{"formula": "AuCs5OSSe", "sg": "#99", "xc": "hybrid DFT (HSE06)", "remark": "doubtful: it includes the strain energy of another functional's geometry", "Cs5AuO2Se–Cs5AuS2Se mixing energy (P4/mmm endmembers as reference) [meV per atom]": -5.029}